* amorphous InGaZnO4, O atom (bonded to 1 Ga and 2 Zn; 3.93 Å from the defect) at interstitial H (charge +1; as a hydroxyl; nearest metals Zn at 2.3 Å, Zn at 2.3 Å, Zn at 2.5 Å, In at 2.6 Å and Ga at 2.9 Å): r²SCAN (remark: such values missed their lab check; a learned potential made the glass; the sign means little, as η is near 1) NQCC C_Q for ¹⁷O 3.03 MHz, asymmetry parameter η of the electric field gradient tensor 0.95